Relaxed structures from a DFT study of O on Sb's site at the Sb core of the 30° Shockley partial in AlSb (F-43m)

They can include metastable forms and reference structures, such as a clean host or a free molecule. Learned potentials proposed many of the starting structures, and made any amorphous part.

The defect in the dipole's cell (Al288OSb287, charge +1), relaxed in r2SCAN:
576
Lattice="23.3494 -21.4254 1.0394 22.1577 21.4254 -0.9375 0 0 17.4789" pbc="T T T"
Sb 13.61 10.229 -0.395
Al 16.148 11.116 -0.26
Al 31.298 11.194 -0.329
Sb 18.705 6.662 -0.209
Sb 26.31 6.678 -0.178
Al 21.238 7.551 -0.174
Al 28.825 7.578 -0.236
Sb 21.226 10.231 -0.192
Sb 28.797 10.257 -0.244
Al 23.754 11.124 -0.189
Sb 16.184 13.803 -0.232
Sb 23.776 13.804 -0.151
Al 18.723 14.69 -0.158
Al 26.3 14.702 -0.191
Sb 23.862 3.105 -0.088
Al 18.751 3.984 -0.13
Al 26.378 4.001 -0.115
Sb 18.802 17.371 -0.061
Sb 26.358 17.377 -0.108
Al 23.982 0.43 0.044
Al 21.343 18.277 -0.038
Sb 21.464 -0.455 0.068
Al 16.285 0.428 0.092
Sb 13.722 -0.462 0.221
Al 14.059 -3.107 0.276
Al 29.27 -3.123 0.256
Sb 31.915 -7.571 0.424
Sb 34.466 -3.915 0.419
Al 11.59 -6.562 0.53
Al 34.446 -6.622 0.527
Sb 11.521 -3.841 0.533
Sb 9.127 -7.564 0.638
Al 6.724 -3.154 0.731
Al 37.026 -3.071 0.912
Sb 7.102 -0.502 0.921
Al 4.556 0.437 1.064
Sb 44.915 -0.468 1.188
Al 42.415 0.447 1.249
Sb 4.683 3.112 1.317
Sb 37.205 -0.41 1.382
Al 7.268 3.912 1.414
Sb 7.276 6.614 1.518
Al 37.581 4.087 1.619
Sb 37.62 6.752 1.662
Al 9.804 7.529 1.701
Sb 35.076 3.257 1.815
Al 32.584 7.641 1.804
Sb 32.562 10.306 1.827
Al 12.345 11.16 1.762
Sb 12.259 2.85 1.856
Sb 14.845 6.574 1.871
Sb 30.093 6.69 1.938
Sb 17.407 10.2 1.934
Al 27.552 11.167 1.948
Al 14.833 3.855 1.956
Al 30.157 4.011 2.006
Sb 22.522 6.674 2.015
Al 17.389 7.504 1.959
Al 25.046 7.572 2.005
Sb 25.032 10.254 1.991
Al 19.943 11.104 1.988
Sb 19.98 13.791 2.026
Sb 27.575 13.855 1.984
Al 22.513 14.689 2.04
Sb 32.745 -0.456 2.119
Sb 20.051 3.108 2.068
Sb 27.649 3.108 2.071
Al 22.579 3.995 2.081
Sb 22.591 17.371 2.134
Al 25.127 18.275 2.103
Sb 25.29 -0.463 2.221
Al 20.159 0.436 2.226
Al 27.805 0.433 2.183
Sb 17.626 -0.453 2.257
Sb 20.416 -18.298 2.399
Al 22.941 -17.397 2.359
Sb 23.004 -14.721 2.447
Sb 22.922 -4.018 2.375
Al 17.824 -3.123 2.392
Al 25.447 -3.136 2.381
Al 12.084 0.12 2.392
Al 17.975 -13.8 2.508
Al 25.536 -13.835 2.46
Sb 25.556 -11.156 2.488
Sb 17.978 -11.129 2.534
Al 28.093 -10.281 2.537
Al 20.497 -10.249 2.486
Sb 20.468 -7.574 2.466
Sb 28.079 -7.598 2.503
Al 15.396 -6.669 2.54
Al 22.991 -6.693 2.45
Sb 15.312 -4 2.476
Sb 30.566 -4.018 2.481
Al 33.091 -3.081 2.534
Al 30.61 -6.698 2.584
Al 35.058 0.717 2.628
Sb 33.17 -11.195 2.692
Al 12.908 -10.203 2.653
Sb 35.717 -7.564 2.742
Sb 12.869 -7.516 2.666
Al 10.379 -2.646 2.723
O 10.401 -0.738 2.719
Al 7.936 -6.631 2.846
Sb 7.981 -3.926 2.923
Al 38.265 -6.708 2.979
Al 8.727 0.131 3.03
Sb 38.33 -4.024 3.074
Al 40.893 -3.148 3.166
Sb 3.204 -0.471 3.194
Al 0.684 0.448 3.28
Sb 41.161 -0.476 3.41
Al 38.66 0.4 3.522
Sb 8.611 2.88 3.563
Sb 38.81 3.102 3.754
Sb 11.079 6.612 3.922
Al 36.357 7.647 3.853
Al 11.077 3.916 3.969
Al 33.869 4.188 4.006
Sb 33.826 6.829 3.995
Al 13.607 7.535 4.031
Sb 13.613 10.234 3.97
Al 31.305 11.165 4.032
Al 28.827 7.578 4.126
Sb 28.796 10.254 4.122
Al 16.148 11.125 4.106
Sb 16.178 13.814 4.137
Sb 16.204 3.088 4.174
Sb 31.426 3.11 4.178
Al 18.748 3.978 4.229
Al 26.376 3.997 4.248
Sb 18.701 6.656 4.156
Sb 26.313 6.674 4.186
Al 21.235 7.547 4.19
Sb 21.225 10.227 4.173
Al 23.752 11.123 4.178
Sb 23.775 13.803 4.215
Al 18.718 14.694 4.211
Al 26.299 14.703 4.184
Al 31.522 0.411 4.327
Sb 23.861 3.104 4.272
Sb 18.79 17.376 4.315
Sb 26.356 17.379 4.276
Al 21.332 18.278 4.326
Sb 21.487 -0.456 4.396
Sb 29.02 -0.464 4.409
Al 16.268 0.425 4.394
Al 24.004 0.43 4.387
Sb 24.205 -18.298 4.533
Al 26.753 -17.416 4.542
Al 21.637 -3.128 4.542
Sb 13.7 -0.499 4.517
Al 19.155 -17.4 4.595
Sb 26.804 -14.734 4.64
Al 21.741 -13.827 4.636
Sb 24.263 -7.586 4.643
Al 19.196 -6.687 4.645
Sb 19.122 -4.014 4.568
Sb 26.731 -4.031 4.587
Al 29.257 -3.129 4.631
Sb 19.22 -14.72 4.677
Al 29.351 -13.864 4.713
Sb 29.372 -11.173 4.733
Sb 21.757 -11.149 4.667
Al 24.284 -10.264 4.666
Al 16.712 -10.24 4.723
Sb 16.679 -7.571 4.704
Al 26.795 -6.709 4.672
Al 14.06 -3.143 4.69
Sb 14.193 -11.113 4.803
Sb 31.919 -7.569 4.793
Al 11.589 -6.602 4.845
Sb 34.484 -3.913 4.783
Al 31.906 -10.267 4.852
Al 34.452 -6.622 4.892
Sb 11.52 -3.882 4.854
Sb 9.124 -7.589 5.012
Al 6.717 -3.131 5.159
Sb 7.125 -0.478 5.214
Al 35.109 0.717 5.246
Al 37.065 -3.103 5.259
Al 4.559 0.432 5.342
Sb 44.879 -0.463 5.539
Al 42.366 0.447 5.635
Sb 37.428 -0.475 5.727
Sb 4.685 3.102 5.675
Al 7.267 3.903 5.726
Sb 7.276 6.611 5.841
Al 37.603 4.091 5.946
Sb 37.625 6.754 6.015
Sb 35.114 3.236 6.137
Al 9.8 7.53 6.072
Al 12.345 11.16 6.13
Sb 12.396 3.033 6.237
Sb 14.894 6.654 6.247
Al 32.577 7.642 6.207
Sb 32.561 10.301 6.209
Al 14.929 3.967 6.344
Al 30.145 4.011 6.343
Sb 30.085 6.689 6.305
Al 17.43 7.549 6.331
Sb 17.425 10.232 6.3
Al 27.526 11.113 6.321
Sb 20.057 3.106 6.428
Sb 27.64 3.106 6.438
Al 22.582 3.988 6.446
Sb 22.516 6.664 6.38
Al 25.038 7.551 6.37
Sb 25.007 10.226 6.36
Al 19.958 11.119 6.355
Sb 19.986 13.8 6.391
Sb 27.517 13.783 6.362
Al 22.515 14.696 6.406
Sb 17.678 -0.459 6.549
Sb 32.953 -0.396 6.477
Sb 22.581 17.375 6.497
Al 25.107 18.289 6.471
Sb 25.259 -0.467 6.596
Al 20.196 0.434 6.552
Al 27.762 0.431 6.576
Al 22.934 -17.397 6.724
Sb 22.916 -4.019 6.74
Al 17.857 -3.126 6.747
Al 25.44 -3.139 6.749
Sb 20.404 -18.297 6.769
Sb 23 -14.719 6.815
Al 25.533 -13.832 6.82
Sb 20.465 -7.575 6.831
Al 22.987 -6.694 6.818
Sb 15.364 -4.042 6.838
Sb 30.589 -3.995 6.846
Al 12.623 0.402 6.823
Al 17.979 -13.799 6.87
Sb 25.556 -11.151 6.854
Sb 17.976 -11.129 6.899
Al 28.094 -10.273 6.904
Al 20.495 -10.248 6.852
Sb 28.086 -7.587 6.872
Al 15.415 -6.709 6.899
Al 33.122 -3.047 6.892
Al 12.922 -10.251 6.994
Sb 12.897 -7.582 6.971
Al 30.62 -6.681 6.951
Sb 33.169 -11.196 7.061
Sb 35.713 -7.564 7.113
Al 7.868 -6.753 7.228
Al 10.379 -3.245 7.215
Sb 7.872 -4.1 7.325
Al 38.259 -6.705 7.357
Sb 38.311 -4.018 7.468
Al 40.869 -3.135 7.541
Sb 3.192 -0.455 7.506
Al 0.68 0.451 7.603
Al 8.028 0.454 7.596
Sb 41.068 -0.454 7.809
Sb 10.384 -0.664 7.921
Al 38.556 0.483 7.969
Sb 8.482 3.086 7.982
Sb 38.784 3.162 8.137
Al 36.361 7.619 8.22
Al 11.066 3.912 8.348
Sb 11.069 6.614 8.297
Sb 13.612 10.244 8.341
Al 33.866 4.058 8.352
Sb 33.85 6.73 8.354
Al 13.603 7.548 8.404
Al 31.291 11.144 8.41
Sb 16.272 3.109 8.55
Sb 31.387 3.132 8.537
Sb 18.725 6.68 8.528
Al 28.819 7.554 8.501
Sb 21.226 10.236 8.545
Sb 28.787 10.225 8.495
Al 16.152 11.125 8.475
Al 23.751 11.12 8.549
Sb 16.183 13.81 8.503
Al 31.596 0.467 8.62
Sb 23.86 3.101 8.644
Al 18.793 4.006 8.603
Al 26.376 3.992 8.62
Sb 26.303 6.666 8.557
Al 21.253 7.559 8.562
Sb 23.756 13.798 8.589
Al 18.721 14.695 8.575
Al 26.274 14.69 8.558
Sb 26.308 17.365 8.647
Sb 29.083 -0.454 8.748
Sb 18.791 17.376 8.672
Al 21.327 18.281 8.69
Sb 21.476 -0.456 8.764
Al 16.556 0.449 8.781
Al 23.989 0.426 8.763
Sb 24.201 -18.297 8.893
Al 26.745 -17.406 8.901
Sb 19.13 -4.017 8.939
Al 21.642 -3.128 8.913
Sb 14.105 -0.493 8.876
Al 19.149 -17.389 8.967
Sb 19.213 -14.71 9.049
Sb 26.802 -14.728 8.999
Al 21.736 -13.821 9.005
Sb 21.753 -11.142 9.037
Al 24.281 -10.259 9.034
Sb 24.261 -7.579 9.012
Al 19.195 -6.692 9.015
Al 26.795 -6.701 9.04
Sb 26.734 -4.021 8.955
Al 14.134 -3.173 9.041
Al 29.265 -3.124 8.994
Al 29.355 -13.879 9.063
Sb 29.373 -11.183 9.093
Al 16.709 -10.259 9.095
Sb 16.682 -7.589 9.079
Sb 14.189 -11.138 9.171
Al 31.904 -10.266 9.219
Sb 31.915 -7.568 9.163
Al 11.683 -6.859 9.234
Sb 34.468 -3.912 9.158
Al 34.447 -6.62 9.264
Sb 11.705 -4.236 9.255
Sb 9.135 -7.629 9.384
Al 6.656 -3.141 9.521
Al 37.03 -3.068 9.649
Sb 6.726 -0.458 9.722
Al 4.276 0.475 9.79
Sb 44.902 -0.462 9.879
Al 42.403 0.45 9.965
Sb 37.213 -0.406 10.12
Sb 4.622 3.133 10.065
Al 7.197 3.987 10.156
Sb 7.249 6.67 10.244
Al 37.579 4.098 10.361
Sb 37.611 6.765 10.408
Al 9.796 7.54 10.447
Al 32.581 7.616 10.546
Al 12.345 11.168 10.502
Sb 12.444 3.065 10.582
Sb 35.075 3.26 10.555
Sb 14.91 6.677 10.611
Sb 32.567 10.273 10.567
Al 14.967 3.997 10.7
Al 30.151 3.998 10.747
Sb 30.087 6.674 10.679
Al 17.443 7.565 10.699
Al 25.044 7.555 10.744
Sb 17.427 10.244 10.674
Sb 25.011 10.229 10.731
Al 19.959 11.125 10.728
Al 27.529 11.115 10.687
Sb 27.525 13.786 10.723
Sb 20.076 3.113 10.808
Sb 27.641 3.102 10.812
Al 22.595 3.997 10.821
Sb 22.524 6.671 10.755
Sb 19.974 13.805 10.766
Al 22.5 14.694 10.781
Al 25.071 18.279 10.844
Sb 10.446 -0.683 10.881
Sb 32.745 -0.453 10.86
Al 27.79 0.427 10.925
Sb 22.551 17.372 10.875
Sb 17.777 -0.457 10.993
Sb 25.271 -0.463 10.964
Al 12.84 0.44 11.015
Al 20.264 0.443 10.965
Sb 20.406 -18.295 11.13
Al 22.929 -17.391 11.085
Sb 22.916 -4.014 11.116
Al 17.887 -3.13 11.13
Al 25.442 -3.137 11.122
Sb 23 -14.715 11.179
Al 25.531 -13.828 11.185
Sb 25.552 -11.15 11.22
Al 20.491 -10.246 11.227
Sb 20.46 -7.57 11.209
Sb 28.077 -7.597 11.239
Al 22.985 -6.692 11.191
Sb 15.395 -4.046 11.219
Sb 30.564 -4.016 11.221
Al 17.972 -13.799 11.251
Sb 17.97 -11.128 11.28
Al 28.091 -10.28 11.267
Al 15.43 -6.716 11.278
Al 30.609 -6.696 11.323
Al 33.091 -3.08 11.274
Sb 33.169 -11.186 11.431
Al 12.944 -10.316 11.399
Sb 12.944 -7.67 11.413
Al 10.424 -3.309 11.401
Al 35.061 0.718 11.366
Sb 35.719 -7.557 11.482
Al 7.877 -6.745 11.583
Al 38.267 -6.703 11.719
Sb 7.89 -4.084 11.658
Sb 38.331 -4.02 11.814
Al 40.894 -3.142 11.907
Sb 3.033 -0.463 11.948
Al 8.164 0.401 11.869
Al 0.559 0.461 12.026
Sb 41.177 -0.471 12.15
Al 38.671 0.404 12.262
Sb 8.516 3.05 12.32
Sb 38.809 3.109 12.495
Al 36.359 7.645 12.621
Al 11.087 3.9 12.706
Sb 11.076 6.607 12.657
Sb 33.826 6.826 12.744
Sb 13.612 10.247 12.711
Al 33.869 4.185 12.751
Al 13.606 7.55 12.77
Al 16.15 11.134 12.849
Al 31.305 11.137 12.77
Sb 16.265 3.113 12.919
Sb 31.424 3.108 12.921
Sb 18.724 6.679 12.898
Sb 26.31 6.667 12.93
Al 21.251 7.559 12.933
Al 28.825 7.564 12.869
Sb 21.228 10.236 12.915
Sb 28.793 10.235 12.862
Al 23.752 11.122 12.919
Sb 16.176 13.821 12.88
Al 26.28 14.694 12.917
Sb 23.859 3.102 13.021
Al 18.788 4.004 12.973
Al 26.374 3.991 12.993
Sb 23.761 13.8 12.954
Al 18.717 14.699 12.956
Sb 26.325 17.368 12.997
Al 16.497 0.447 13.149
Al 31.517 0.409 13.069
Sb 18.783 17.381 13.062
Al 21.322 18.284 13.08
Sb 14.026 -0.468 13.242
Sb 21.488 -0.452 13.185
Sb 29.013 -0.463 13.151
Al 24.005 0.428 13.15
Sb 24.163 -18.289 13.272
Al 19.155 -17.397 13.336
Al 26.701 -17.382 13.283
Sb 19.133 -4.01 13.334
Sb 26.727 -4.032 13.329
Al 21.646 -3.125 13.297
Sb 19.22 -14.717 13.419
Sb 26.786 -14.708 13.379
Al 21.742 -13.826 13.377
Sb 21.754 -11.146 13.408
Al 24.283 -10.264 13.407
Sb 24.259 -7.585 13.384
Al 19.196 -6.684 13.401
Al 26.793 -6.712 13.413
Al 14.115 -3.143 13.381
Al 29.254 -3.128 13.372
Al 29.332 -13.839 13.456
Sb 29.367 -11.154 13.473
Al 16.71 -10.242 13.479
Sb 16.681 -7.572 13.473
Sb 31.92 -7.565 13.533
Sb 34.486 -3.911 13.523
Sb 14.193 -11.117 13.602
Al 31.907 -10.263 13.594
Al 11.669 -6.773 13.587
Al 34.454 -6.619 13.634
Sb 11.659 -4.129 13.591
Sb 9.145 -7.629 13.737
Al 6.675 -3.132 13.862
Al 37.069 -3.102 14.002
Sb 6.779 -0.453 14.007
Al 35.117 0.715 13.983
Al 4.316 0.471 14.115
Sb 44.867 -0.46 14.332
Al 42.357 0.445 14.401
Sb 4.625 3.131 14.41
Sb 37.439 -0.474 14.468
Al 7.201 3.97 14.482
Sb 7.253 6.657 14.599
Al 37.606 4.09 14.697
Sb 10.291 -0.599 14.844
Sb 37.628 6.754 14.776
Al 9.799 7.524 14.811
Sb 35.118 3.234 14.879
Al 12.344 11.16 14.875
Sb 12.422 3.049 14.955
Sb 14.902 6.671 14.979
Al 32.579 7.649 14.955
Sb 17.428 10.24 15.042
Sb 32.561 10.311 14.962
Al 14.936 3.989 15.062
Al 30.146 4.015 15.087
Sb 22.516 6.666 15.127
Sb 30.087 6.693 15.052
Al 17.435 7.558 15.067
Al 25.04 7.554 15.114
Sb 25.012 10.23 15.1
Al 19.962 11.124 15.098
Al 27.53 11.121 15.055
Sb 19.989 13.805 15.135
Sb 27.529 13.793 15.085
Sb 32.958 -0.395 15.214
Sb 20.054 3.108 15.185
Sb 27.641 3.108 15.184
Al 22.581 3.99 15.196
Al 22.519 14.699 15.151
Sb 22.59 17.379 15.242
Al 25.119 18.29 15.209
Al 27.762 0.432 15.325
Sb 25.259 -0.466 15.355
Sb 17.656 -0.446 15.409
Al 12.645 0.39 15.361
Al 20.182 0.436 15.356
Sb 20.397 -18.298 15.515
Al 22.924 -17.394 15.476
Sb 22.917 -4.019 15.495
Al 17.851 -3.115 15.508
Al 25.441 -3.139 15.497
Sb 22.998 -14.717 15.559
Al 17.981 -13.797 15.618
Al 25.531 -13.828 15.573
Sb 25.556 -11.148 15.598
Al 20.497 -10.248 15.6
Sb 20.465 -7.573 15.584
Sb 28.087 -7.588 15.615
Al 22.988 -6.694 15.565
Sb 15.348 -4.01 15.59
Sb 30.59 -3.994 15.585
Al 33.122 -3.047 15.631
Sb 17.977 -11.126 15.653
Al 28.095 -10.274 15.654
Al 15.401 -6.68 15.657
Al 30.621 -6.681 15.692
Al 10.372 -3.083 15.705
Sb 33.17 -11.198 15.802
Al 12.914 -10.212 15.797
Sb 12.879 -7.532 15.828
Sb 35.713 -7.564 15.856
Al 7.881 -6.734 15.928
Sb 7.911 -4.083 15.992
Al 38.259 -6.705 16.103
Al 8.241 0.409 16.145
Sb 38.311 -4.019 16.213
Al 40.871 -3.137 16.293
Sb 3.201 -0.459 16.354
Al 0.688 0.448 16.412
Sb 41.071 -0.458 16.574
Al 38.56 0.475 16.718
Sb 8.484 3.055 16.664
Sb 38.79 3.152 16.881
Sb 11.068 6.589 17.032
Al 36.359 7.636 16.976
Al 11.04 3.878 17.064
Al 33.87 4.063 17.093
Sb 33.852 6.737 17.099
Al 13.594 7.528 17.142
Sb 16.212 3.091 17.288
Sb 31.392 3.136 17.278
Al 31.604 0.47 17.358
Sb 29.093 -0.453 17.487
Sb 24.201 -18.296 17.645
Al 19.153 -17.392 17.716
Al 26.744 -17.404 17.659
Sb 19.114 -4.01 17.699
Sb 26.741 -4.023 17.697
Al 21.631 -3.128 17.666
Sb 19.219 -14.714 17.792
Sb 26.803 -14.727 17.756
Al 29.356 -13.88 17.837
Al 21.741 -13.824 17.752
Sb 29.374 -11.184 17.848
Sb 21.759 -11.146 17.779
Al 24.286 -10.261 17.78
Al 16.705 -10.239 17.844
Sb 16.669 -7.566 17.834
Sb 24.268 -7.583 17.754
Al 19.188 -6.685 17.766
Al 26.799 -6.702 17.783
Sb 14.185 -11.114 17.95
Al 31.906 -10.27 17.961
